First-principles data

We ran MACE-MPA-0 (machine-learned potential) on YInN2 in P3m1 and found that its shear modulus (Hill average) is 82.09 GPa, its Young's modulus (Hill average) is 207.7 GPa, its elastic constant C11 is 277.5 GPa, its elastic constant C12 is 94.40 GPa, its elastic constant C13 is 75.90 GPa and its elastic constant C33 is 281.2 GPa.
When cubic ReSTe in F-43m is calculated with PBEsol, the shear modulus (Hill average) is 46.49 GPa, the Young's modulus (Hill average) is 117.1 GPa, the elastic constant C11 is 134.7 GPa, the elastic constant C12 is 54.32 GPa, the elastic constant C44 is 51.25 GPa and the Poisson's ratio (Hill average) is 0.259.
When cubic Ag2LiSn in Pm-3m is calculated with MACE-MPA-0 (machine-learned potential), the shear modulus (Hill average) is 15.42 GPa, the Young's modulus (Hill average) is 42.32 GPa, the highest zone-centre vibration of the computed cell is 364.7 cm⁻¹, the energy relative to the Fm-3m order is 65.64 meV/atom, the Poisson's ratio (Hill average) is 0.372 and the longitudinal speed of sound in a polycrystal is 3.156 km/s.
When cubic C3Ge5 in P-43m is calculated with GFN1-xTB (tight binding), the shear modulus (Hill average) is 68.82 GPa, the Young's modulus (Hill average) is 173.5 GPa, the elastic constant C11 is 193.8 GPa, the elastic constant C12 is 84.07 GPa and the elastic constant C44 is 80.09 GPa.
We ran SevenNet-0 (machine-learned potential) on rhombohedral AlN4Sc3 in R-3m and found that its shear modulus (Hill average) is 106.7 GPa, its Young's modulus (Hill average) is 275.8 GPa, its elastic constant C11 is 368.4 GPa, its elastic constant C12 is 162.8 GPa, its elastic constant C13 is 133.4 GPa and its elastic constant C33 is 397.0 GPa.
When rhombohedral C3Fe17Sc2 in R-3m is calculated with PET-OMat-S (machine-learned potential), the shear modulus (Hill average) is 67.41 GPa, the Young's modulus (Hill average) is 171.9 GPa, the elastic constant C11 is 224.9 GPa, the elastic constant C12 is 89.37 GPa, the elastic constant C13 is 67.59 GPa and the elastic constant C33 is 249.2 GPa.
We ran PET-MAD-S 1.6+D3(BJ) (machine-learned potential) on orthorhombic F4MoN2Si in Amm2 and found that its shear modulus (Hill average) is 11.19 GPa, its Young's modulus (Hill average) is 29.21 GPa and its Poisson's ratio (Hill average) is 0.304.
When monoclinic AlInN4Y2 in P2/m is calculated with PBEsol, the shear modulus (Hill average) is 90.40 GPa, the Young's modulus (Hill average) is 233.0 GPa, the Poisson's ratio (Hill average) is 0.289, the longitudinal speed of sound in a polycrystal is 6.954 km/s and the transverse speed of sound in a polycrystal is 3.789 km/s.
We ran PET-OMAD-S (machine-learned potential) on orthorhombic As6Ga8PSb in Pmm2 and found that its shear modulus (Hill average) is 37.55 GPa and its Young's modulus (Hill average) is 93.88 GPa.
When rhombohedral Bi2S6SbSc in R3m is calculated with PET-OMAD-S+D3(BJ) (machine-learned potential), the shear modulus (Hill average) is 25.20 GPa, the Young's modulus (Hill average) is 63.94 GPa, the elastic constant C11 is 90.62 GPa, the elastic constant C12 is 31.21 GPa, the elastic constant C13 is 28.65 GPa and the elastic constant C33 is 63.46 GPa.
We ran EAM (force field) on cubic Ag3Ni in Pm-3m and found that its shear modulus (Hill average) is 40.81 GPa, its Young's modulus (Hill average) is 109.8 GPa, its elastic constant C11 is 148.9 GPa, its elastic constant C12 is 103.1 GPa, its elastic constant C44 is 60.10 GPa and its Poisson's ratio (Hill average) is 0.345.
When In3AlN4 in P3m1 is calculated with GFN1-xTB (tight binding), the shear modulus (Hill average) is 30.14 GPa, the Young's modulus (Hill average) is 80.38 GPa, the elastic constant C11 is 123.7 GPa, the elastic constant C12 is 59.26 GPa, the elastic constant C13 is 55.21 GPa and the elastic constant C33 is 137.4 GPa.
When In2GaAs3 in P3m1 is calculated with r²SCAN, the shear modulus (Hill average) is 32.49 GPa, the Young's modulus (Hill average) is 82.70 GPa, the elastic constant C11 is 108.2 GPa, the elastic constant C12 is 38.22 GPa, the elastic constant C13 is 32.81 GPa and the elastic constant C33 is 121.9 GPa.
We ran SevenNet-0 (machine-learned potential) on rhombohedral Ba3K2Sr3 in R3m and found that its shear modulus (Hill average) is 5.36 GPa, its Young's modulus (Hill average) is 14.50 GPa, its elastic constant C11 is 29.28 GPa, its elastic constant C12 is 13.07 GPa, its elastic constant C13 is 8.51 GPa and its elastic constant C33 is 29.03 GPa.
When monoclinic N3Ta5W in Cm is calculated with MACE-MPA-0 (machine-learned potential), the shear modulus (Hill average) is 109.9 GPa, the Young's modulus (Hill average) is 293.7 GPa, the Poisson's ratio (Hill average) is 0.336, the longitudinal speed of sound in a polycrystal is 5.338 km/s, the transverse speed of sound in a polycrystal is 2.656 km/s and the elastic Debye temperature is 373.7 K.
We ran GFN1-xTB (tight binding) on orthorhombic Al4As5Ga in Imm2 and found that its shear modulus (Hill average) is 28.22 GPa, its Young's modulus (Hill average) is 73.90 GPa, its Poisson's ratio (Hill average) is 0.309, its Vickers hardness (empirical estimate) is 4.261 GPa, its longitudinal speed of sound in a polycrystal is 4.967 km/s and its transverse speed of sound in a polycrystal is 2.610 km/s.